DFT results

Ti$_{5}$Pd (Cmmm), W-on-Ti substitution ($\mathrm{W_{Ti}}$) (site 3 of 3), W doping level: 2.22% by r2SCAN meta-GGA → cell parameter a 4.430 Å, lattice parameter b 13.79 Å, c lattice constant 3.226 Å, average of the 14 shortest interatomic distances from the doping site 2.936 Å, relative change in mean atomic volume -0.254 %
PdNb$_{2}$Te$_{6}$, Sn-on-Nb substitution ($\mathrm{Sn_{Nb}}$) in a sheet, on 1 of 6 sublattice sites by DFT (PBEsol) → DOS within ~0.4 eV of E$_{F}$ 0.430 states/eV per atom
AgInTe$_{2}$ (silver indium telluride) (I-42d), Mn-on-Ag substitution ($\mathrm{Mn_{Ag}}$), on 1 of 8 sublattice sites by N12 → total magnetic moment per cell 4.073 μB, largest local magnetic moment (spin contribution) 3.722 μB
ordered Hf$_{0.2}$Zr$_{0.8}$N (I4/mmm), Ti-on-Zr substitution ($\mathrm{Ti_{Zr}}$) (site 1 of 2), Ti doping level: 25% by DFT-LDA → DOS within ~0.4 eV of E$_{F}$ 0.366 states/eV per atom
VSe (vanadium monoselenide) (Cmcm), Au-on-vanadium substitution ($\mathrm{Au_{V}}$), on 1 of 16 sublattice sites by HSE06 hybrid DFT (remark: doubtful: it includes the strain energy of another functional's geometry) → substitution energy E$_{sub}$ 4.23 eV
La$_{4}$AsTe$_{3}$ (R-3m), (10-10) surface plane, film thickness 6.4 Å by HSE06 hybrid DFT → work function Φ 2.98 eV
Cd2ZnWO6 (P21/c) by PET-MAD-S 1.6+D3(BJ) (machine-learned potential) → bulk elastic modulus 174 GPa
Zr$_{2}$VSe$_{6}$ (R-3), 2D sheet, 1-layer slab by HSE06+D3(BJ) → magnetization M 0.11 Bohr magnetons per atom
Sc2Pd9Te (P4/mmm) by DFT (PBEsol) → C$_{33}$ 218.4 GPa, C$_{44}$ 77.16 GPa, Poisson's ratio (Voigt–Reuss–Hill average) 0.337
HfNb$_{2}$Si$_{2}$ (P4/mbm), (100) surface plane, film thickness 10.2 Å by DFT (PBEsol) → E$_{surf}$ 2.87 J m-2
Zr$_{5}$Ru (C2/m) by r2SCAN meta-GGA → smallest interatomic separation 2.729 Å
Pd$_{7}$InGe$_{2}$ (I4/mmm), (100) surface plane, film thickness 8.0 Å by HSE06 hybrid DFT → work function Φ 4.56 eV
ZrTi$_{2}$Fe$_{3}$ (P4/mmm), Co-on-Fe substitution ($\mathrm{Co_{Fe}}$) (next to 6 Fe, 4 Ti and 4 Zr), on 1 of 12 sublattice sites by BEEF-vdW → DOS within ~0.4 eV of E$_{F}$ 0.621 states/eV per atom, electron spin polarization in an energy window around E$_{F}$ 12.60 %, largest local magnetic moment (spin contribution) 0.812 μB
MgZr6Bi2 (P-62m) by DFT (PBEsol) (remark: without LO-TO splitting) → highest Γ-point phonon frequency 391 1/cm
RbTlBr$_{3}$ (R-3), neutral Tl vacancy ($\mathrm{V_{Tl}}$) (site 1 of 2), calculated in a cell of 40 atoms by vdW-DF2 → calculated energy separation between the highest filled and lowest empty states 0.000 eV
ThCr2Si2-type GdIr$_{2}$Si$_{2}$, (100) surface plane, film thickness 6.1 Å by r2SCAN meta-GGA (remark: not the ground state) → work function Φ 4.38 eV
CsVCl$_{6}$ (F-43m), (110) surface plane, film thickness 7.1 Å by DFT (PBEsol) → E$_{surf}$ 0.04 J m-2
WMo$_{2}$CrN$_{4}$ (P-6m2), O-on-N substitution ($\mathrm{O_{N}}$) (next to 3 Mo and 3 W), on 1 of 16 sublattice sites by r2SCAN meta-GGA → substitution energy E$_{sub}$ -0.44 eV
Ta$_{2}$Pt (I4/mmm), (101) surface plane, film thickness 13.7 Å by vdW-DF-C09 (remark: doubtful: it includes the strain energy of another functional's geometry) → E$_{surf}$ 3.15 J m-2
PbZnTe$_{2}$, neutral Pb vacancy ($\mathrm{V_{Pb}}$) in a sheet, calculated in a cell of 36 atoms by PBEsol+D3 (remark: doubtful) → work function Φ 5.53 eV
ordered PbS$_{0.2}$Se$_{0.4}$Te$_{0.4}$ (C2/m), (010) surface plane, film thickness 4.4 Å by HSE06 hybrid DFT (remark: doubtful: it includes the strain energy of another functional's geometry) → E$_{surf}$ 0.17 J m-2
ZnIn$_{3}$AsTe$_{4}$ (P1), Cd-on-Zn substitution ($\mathrm{Cd_{Zn}}$), on 1 of 4 sublattice sites by DFT (PBEsol) → substitution energy E$_{sub}$ 0.08 eV
Fe3InSnPb (Amm2) by r2SCAN meta-GGA → DOS within ~0.4 eV of E$_{F}$ 0.541 states/eV per atom, electron spin polarization in an energy window around E$_{F}$ -27.01 %, G$_{Hill}$ 45.61 GPa, aggregate Young's modulus Y (VRH) 113.6 GPa, largest local magnetic moment (spin contribution) 2.649 μB, energy of mixing ΔE$_{mix}$ (reference states: Fe$_{3}$InSn$_{2}$ and Fe$_{3}$InPb$_{2}$, both in space group P6/mmm) 9.245 meV/atom
W$_{3}$GaAl$_{3}$Ge$_{2}$ (C2) by PET-OMat-S (machine-learned potential) (remark: without LO-TO splitting) → highest Γ-point phonon frequency 363 1/cm
ordered Cd$_{0.8}$Zn$_{0.2}$S (R3m), (11-20) surface plane, film thickness 4.0 Å by r2SCAN meta-GGA → E$_{surf}$ 0.38 J m-2
Ca$_{2}$NiAgC (P4/mmm), neutral Ag vacancy ($\mathrm{V_{Ag}}$), 30-atom supercell, elemental reference states by r2SCAN meta-GGA → energy of formation 0.38 eV
Nb4Mn4Ni4Al3Ga (P-43m) by r2SCAN meta-GGA → D$_{calc}$ 7.701 g/cm^3, nearest-neighbor distance averaged over all atoms 2.574 Å, cell parameter a 5.950 Å, mean nearest-neighbour (NN) distance of aluminum for a coordination number of 8 2.575 Å, mean nearest-neighbour (NN) distance of gallium for a coordination number of 8 2.582 Å
GaS (R-3m), Ta substituting for Ga, 1 in 14 by rVV10 → substitution energy E$_{sub}$ 2.18 eV
ScHfRuCo (F-43m) by r2SCAN meta-GGA → formation enthalpy -0.55 eV/atom
PtNi4Cu4 (I4/mmm), (100) surface, 7.6 Å film by r2SCAN meta-GGA (remark: doubtful) → work function Φ 4.23 eV
TaNi3 (R-3m) by SCAN+rVV10 → DOS within ~0.4 eV of E$_{F}$ 0.575 states/eV per atom
SnGeSe$_{3}$ (P2$_{1}$/c), 2D sheet, 1-layer slab by HISS → calculated band gap 2.44 eV